DFT results

HSE run on ordered Al0.25Ga0.75OF (P-6m2) finished: incompressibility = 169 GPa